Computed values

## ordered TaBr2.5Cl1.5 [Cm, monoclinic], neutral missing Br atom (site 2 of 3), 30-atom supercell, referenced to the pure elements
optB88-vdW results
remark: doubtful: it includes the strain energy of another functional's geometry
defect formation enthalpy ΔHf: 3.03 eV

## Hf3Zn2CoGa3 [P-6, hexagonal]
LDA results
remark: doubtful: it includes the strain energy of another functional's geometry
enthalpy of mixing ΔH_mix from the P-62m end members HfCoGa and HfZnGa: 1.518 meV/atom